With MACE-MPA-0 (machine-learned potential), we obtain for Pb2CdS2Se (P1) an arithmetic mean of the Voigt and Reuss shear moduli of 13.02 GPa, a Young's modulus E in the Hill approximation of 32.84 GPa, a Hill-averaged Poisson ratio of 0.261, a polycrystalline longitudinal sound velocity of 2.457 km s⁻¹, a transverse acoustic velocity vT in polycrystalline form of 1.397 km s⁻¹ and a Debye temperature ΘD from the average sound velocity of 152.6 K.

With EAM (force field), we obtain for FeCo2NiPd (P-1) an arithmetic mean of the Voigt and Reuss shear moduli of 51.69 GPa, a Young's modulus E in the Hill approximation of 140.0 GPa, a highest zone-center phonon frequency of the computed cell of 281.6 cm⁻¹, a ΔH_mix relative to FeCo2Ni2 (C2/m) and FeCo2Pd2 (C2/m) of 15.01 meV/atom, a Hill-averaged Poisson ratio of 0.354 and a polycrystalline longitudinal sound velocity of 4.952 km s⁻¹.

Calculations on PtGeS2Se (C2/m, no. 12) with rVV10 yield an arithmetic mean of the Voigt and Reuss shear moduli of 12.88 GPa, a Young's modulus E in the Hill approximation of 34.04 GPa and a Hill-averaged Poisson ratio of 0.321.

Calculations on Zr2Br3ClI4 (P1, no. 1) with PET-OMat-S+D3(BJ) (machine-learned potential) yield an arithmetic mean of the Voigt and Reuss shear moduli of 6.54 GPa, a Young's modulus E in the Hill approximation of 16.21 GPa, a highest zone-center phonon frequency of the computed cell of 366.5 cm⁻¹, a ΔH_mix relative to ZrBr2I2 (C2/c) and ZrCl2I2 (C2/c) of 0.716 meV/atom and a Hill-averaged Poisson ratio of 0.240.

Calculations on Sc5Bi3SbTe (Cm) with MACE-MPA-0 (machine-learned potential) yield an arithmetic mean of the Voigt and Reuss shear moduli of 37.81 GPa, a Young's modulus E in the Hill approximation of 93.91 GPa, a highest zone-center phonon frequency of the computed cell of 190.7 cm⁻¹, a ΔH_mix relative to Sc5Bi4Te (I4/m) and Sc5Sb4Te (I4/m) of 1.176 meV/atom, a Hill-averaged Poisson ratio of 0.242 and a polycrystalline longitudinal sound velocity of 4.024 km s⁻¹.

With SevenNet-l3i5 (machine-learned potential), we obtain for KGeF2Cl (P2_1/m, no. 11) an arithmetic mean of the Voigt and Reuss shear moduli of 5.24 GPa, a Young's modulus E in the Hill approximation of 13.47 GPa, a Hill-averaged Poisson ratio of 0.286, a polycrystalline longitudinal sound velocity of 2.557 km s⁻¹, a transverse acoustic velocity vT in polycrystalline form of 1.400 km s⁻¹ and a Debye temperature ΘD from the average sound velocity of 163.4 K.

Calculations on Cd3Zn2Te3Se2 (Cm, no. 8) with PBEsol yield an arithmetic mean of the Voigt and Reuss shear moduli of 17.90 GPa, a Young's modulus E in the Hill approximation of 47.80 GPa, a highest zone-center phonon frequency of the computed cell of 199.8 cm⁻¹, a ΔH_mix relative to Cd3Zn2Se5 (Cm) and Cd3Zn2Te5 (Cm) of 13.47 meV/atom, a Hill-averaged Poisson ratio of 0.335 and a polycrystalline longitudinal sound velocity of 3.537 km s⁻¹.

Calculations on RbLuPo2 (R-3m, no. 166) with HSE06 yield an arithmetic mean of the Voigt and Reuss shear moduli of 16.05 GPa, a Young's modulus E in the Hill approximation of 39.98 GPa, a second-order elastic constant C11 of 50.33 GPa, a second-order elastic constant C12 of 13.92 GPa, a second-order elastic constant C13 of 15.48 GPa and a second-order elastic constant C33 of 45.43 GPa.

Calculations on CsLiSeO4 (F-43m) with PBEsol yield an arithmetic mean of the Voigt and Reuss shear moduli of 13.96 GPa, a Young's modulus E in the Hill approximation of 37.04 GPa, a second-order elastic constant C11 of 45.99 GPa, a second-order elastic constant C12 of 30.44 GPa and a second-order elastic constant C44 of 20.66 GPa.

Calculations on Mo3WPt8 (C2/m) with PET-OMAD-S (machine-learned potential) yield an arithmetic mean of the Voigt and Reuss shear moduli of 132.3 GPa, a Young's modulus E in the Hill approximation of 344.1 GPa, a highest zone-center phonon frequency of the computed cell of 212.3 cm⁻¹, a ΔH_mix relative to WPt2 (Immm) and MoPt2 (Immm) of -0.066 meV/atom, a Hill-averaged Poisson ratio of 0.301 and a polycrystalline longitudinal sound velocity of 4.956 km s⁻¹.

With MACE-MPA-0 (machine-learned potential), we obtain for MgLa2ZrO6 (P21/c) an arithmetic mean of the Voigt and Reuss shear moduli of 67.06 GPa, a Young's modulus E in the Hill approximation of 172.6 GPa, a Hill-averaged Poisson ratio of 0.287, a polycrystalline longitudinal sound velocity of 6.138 km s⁻¹, a transverse acoustic velocity vT in polycrystalline form of 3.354 km s⁻¹ and a Debye temperature ΘD from the average sound velocity of 466.2 K.

Calculations on Fe15GaAl4 (P4/mmm, no. 123) with PET-OMat-S (machine-learned potential) yield an arithmetic mean of the Voigt and Reuss shear moduli of 53.19 GPa, a Young's modulus E in the Hill approximation of 140.0 GPa, a second-order elastic constant C11 of 146.1 GPa, a second-order elastic constant C12 of 117.2 GPa, a second-order elastic constant C13 of 116.7 GPa and a second-order elastic constant C33 of 147.2 GPa.

Calculations on Zn8Se4TeS3 (R3m) with Stillinger-Weber (force field) yield an arithmetic mean of the Voigt and Reuss shear moduli of 33.05 GPa, a Young's modulus E in the Hill approximation of 86.80 GPa, a second-order elastic constant C11 of 117.3 GPa, a second-order elastic constant C12 of 53.63 GPa, a second-order elastic constant C13 of 54.27 GPa and a second-order elastic constant C33 of 140.8 GPa.

Calculations on Nb4Sn3 (I4/mmm, no. 139) with PET-OMat-S (machine-learned potential) yield an arithmetic mean of the Voigt and Reuss shear moduli of 62.59 GPa, a Young's modulus E in the Hill approximation of 162.2 GPa, a second-order elastic constant C11 of 202.7 GPa, a second-order elastic constant C12 of 112.3 GPa, a second-order elastic constant C13 of 87.06 GPa and a second-order elastic constant C33 of 212.7 GPa.

With PBEsol, we obtain for Ca3Ga2O6 (I4/mmm) an arithmetic mean of the Voigt and Reuss shear moduli of 44.57 GPa, a Young's modulus E in the Hill approximation of 120.4 GPa, a second-order elastic constant C11 of 184.8 GPa and a second-order elastic constant C12 of 171.2 GPa.

With MACE-MPA-0 (machine-learned potential), we obtain for TiVMoCo (F-43m, no. 216) an arithmetic mean of the Voigt and Reuss shear moduli of 72.97 GPa, a Young's modulus E in the Hill approximation of 194.5 GPa, a second-order elastic constant C11 of 321.3 GPa, a second-order elastic constant C12 of 130.3 GPa, a second-order elastic constant C44 of 60.89 GPa and a Hill-averaged Poisson ratio of 0.333.